Simulation summary

Crystal & Space group & System & Theory & Remark & Result \\
\hline
MeCHO adsorbed on α-cristobalite SiO2(101) with 2.4 OSiMe3 and 2.4 OH per nm² & - & coverage 0.61 per nm², reacted: C3H7O (with CH3 from the surface, on Si) & r²SCAN+rVV10 & not checked against measurements; one of several forms of this termination; other products may be lower & energy change on reactive adsorption of the gas-phase molecule (negative if exothermic) -1.96 eV \\
amorphous InGaZnO_x (In/Ga/Zn molar ratio 1/4/1) & - & O atom (neighbours Ga at 1.86 Å (which has 4 O), Ga at 1.88 Å (4 O), Zn at 1.99 Å (3 O); 2.93 Å from the defect) at an O vacancy holding one H (charge +1; as H on metal; the missing O was bonded to 1 In and 2 Ga; nearest metals Zn at 2.0 Å, In at 2.3 Å, Ga at 2.7 Å, Ga at 3.1 Å and Ga at 3.4 Å) & r²SCAN ΔSCF & not checked against measurements; a learned potential made the glass; includes a lasting rearrangement of the glass; without the cell's charged background, about 0.2 eV higher per unit of positive charge & O 1s binding energy relative to the average for oxygen in the defect-free film 0.35 eV \\
RuSi(110) (CsCl type, Ru/Si-terminated): cyclo[CH2CH2CH2CH2CH2]* → cyclo[CH2CH2CH2CH2CH]* + H* & - & - & harmonic transition-state theory on r²SCAN+rVV10//rev-vdW-DF2 & the same calculation in rev-vdW-DF2 missed its lab check on barriers & log₁₀ of the forward rate constant kf (s⁻¹) at 200 °C 1.8; log₁₀ of the forward rate constant kf (s⁻¹) at 300 °C 3.7; log₁₀ of the forward rate constant kf (s⁻¹) at 400 °C 5.0; lg(k_rev/s⁻¹) at 300 °C, site-normalised, unit coverages 9.0; log10 of the fraction of gas-phase collisions with the surface that lead to reaction at 300 °C -7.0 \\
bare TiN(100) & - & Mo(C6H6)2 adsorbed on a full inhibitor layer of acetylacetone (enol) (bound by Hacac → C5H7O2* + ½ H2; 3.4 per nm²), 1.78 nm² cell & r²SCAN+rVV10 & its electronic state is in doubt & minimum distance between hydrogen atoms of the molecule and hydrogen atoms of the inhibitors 2.20 Å; height of the precursor's Mo relative to the undisturbed layer's topmost non-H atom 3.7 Å; net Bader charge of the adsorbed molecule 0.00 e \\
gas-phase protolysis NiCp2 + HCl → NiCpCl + CpH & - & - & ωB97X-D3(BJ) & - & Ni–C bond distance (reacting bond, first reactant) 2.19 Å; Ni-C Mayer BO (reacting bond, reactant 1) 1.87; Hirshfeld partial charge on the Ni atom of the first reactant 0.23 e; bond distance d(H–Cl) (reactant 2, reacting bond) 1.28 Å; Mayer bond order in reactant 2 of the H–Cl bond involved in the reaction 0.99 \\
gaseous CCl2BrI & - & name: bromodichloroiodomethane & r²SCAN-D4//ωB97X-D3(BJ) & not checked against measurements & electron affinity (vertical) 1.06 eV; EA_adiab 2.08 eV; vertical detachment energy (VDE) of the anion 2.76 eV \\
second intermediate in the aqueous cleavage of the Si-H bond of Si(GeH3)(OH)2-H (a cluster model of SiGe) by F⁻ & - & 3 further explicit waters, etchant at 1 mol/L, associative path; at this point: with the bond broken and a new group on the center & ωB97M-V/SMD//B3LYP-D4 & - & IAO charge on the central Si atom 1.61 e; intrinsic atomic orbital (IAO) charge of the departing hydrogen -0.51 e; new-bond Si–F Wiberg index 0.59 \\
Pt in place of one Rh atom 3.3 Å below the Si-terminated MnP-type RhSi(011) surface & - & axes b < a < c & rev-vdW-DF2 & this method missed its lab check on pure metals & formation energy of substitutional Pt on the Rh site (referenced to the elemental solids) 0.12 eV \\
fluorinated (-111)-oriented slab of monoclinic HfO2 with 18.3 × 10¹⁴ fluorine atoms per cm² & - & reaction Hf* + 4 F* + 4 SiCl4(g) → Hf vacancy + HfCl4(g) + 4 SiFCl3(g) at a top Hf atom (originally bonded to already come out onto the surface, 6.3 Å from its site, and has 6 F), in a rebuilt form of the surface, 1.31 nm² cell & r²SCAN+rVV10 & this method missed its lab check on which materials etch; the surface has many rebuilt forms, and lower ones may exist; the surface is metastable, as it has a lower form & overall reaction energy per removed atom 1.44 eV \\
amorphous InGaZnO_x (In/Ga/Zn molar ratio 2/1/1) & - & O atom (bonded to 3 In and 1 Ga; 2.92 Å from the defect) at an O vacancy holding one H (charge -1; as H on metal; the missing O was bonded to 2 In and 1 Ga; nearest metals Ga at 1.5 Å, In at 1.7 Å, In at 2.3 Å, Ga at 3.8 Å and In at 3.9 Å) & r²SCAN & not checked against measurements; a learned potential made the glass; metals trap two of the electrons, and in HSE06 such forms are almost never as stable as charge +1; without the cell's charged background, about 0.2 eV higher per unit of positive charge; with the core hole its sign may differ & O 1s binding energy shift without final-state effects, relative to the O average in the defect-free film 0.15 eV; initial-state O 1s core-level binding energy shift relative to the same atom in the defect-free structure -0.24 eV \\
zinc-blende Si0.5Ge0.5 & F-43m & Y-on-Si substitution (Y_Si), an ordered alloy, in its lowest form at each charge & r²SCAN & not checked against measurements & acceptor ionization energy (-/0) 0.23 eV; pressure coefficient of ε(0/-1) − EV -27 meV/GPa; d(EC − ET)/dp, 0/-1 level 9 meV/GPa \\
3C-SiC & F-43m & vacancy on Si's site, charge +2, no free-carrier scattering, 1e20 defects/cm³, 300 K, relaxation-time approximation & HSE06 (partly with r²SCAN force constants) + T-matrix and Boltzmann transport & the same calculation in r2SCAN missed its lab check on dopants that give free carriers; the defect's scattering is probably a little low; may not be converged in the phonon mesh; the change in the bonds probably reaches beyond the atoms calculated; rough, as its electronic state depends on the k-points; a lower structure may have been missed; this charge state may not be the stable one & frequency below which phonons carry 50% of the heat 1.9 THz; cutoff phonon mean free path for 50% accumulation of κ_lat 2300 nm \\
bare Co(0001) & - & ordered monolayer of the alcohol C8H18O (R-OH → RO* + ½ H2, R = octyl), 5.44 molecules per nm², 2 per cell & rev-vdW-DF2 & not checked against measurements & reaction energy per molecule relative to the uncoated surface and gas-phase molecules (negative = favorable) -1.22 eV; areal reaction energy ΔE/A (uncoated surface and gas as reference, ΔE < 0 favorable) -6.6 eV/nm²; WF of the uncoated surface 5.23 eV \\
amorphous InGaZnO4 quenched at 270 K/ps & - & Zn atom (bonded to 5 O; to 4 O without the defect; 3.81 Å from the defect) at interstitial H (charge -1; as H on metal; nearest metals Ga at 1.6 Å, Ga at 2.2 Å, In at 2.2 Å, Ga at 2.8 Å and Zn at 3.0 Å) & LAK on r²SCAN geometries & such values missed their lab check; a learned potential made the glass; usually not the lowest form at this charge & nuclear quadrupole coupling constant C_Q of ⁶⁷Zn 24.8 MHz \\
Ir (iridium) & Fm-3m & substitutional-interstitial Al-C pair (Al on the Ir site), 108-site supercell, 2.18 Å apart, sharing 4 host neighbours, C beside 5 Ir & r²SCAN & - & change in relaxation volume upon pair formation -0.4 Å3; greatest distance moved by a host atom 0.12 Å; net Bader charge of aluminum 2.26 e; minimum Al-Ir distance 2.60 Å; distance of the aluminum atom from its nominal lattice position 0.19 Å; net Bader charge of carbon -0.86 e \\
wurtzite beryllium oxide & - & In-on-Be substitution (In_Be) & DD-RSH-CAM & a charge may not be stable; the host's gap may be too wide; this method missed its lab check & (0/+) charge transition level above the VBM 7.96 eV; donor ionization energy (0/+) 3.71 eV; acceptor ionization energy (-/0) 8.19 eV; (-/0) charge transition level below the CBM 3.49 eV \\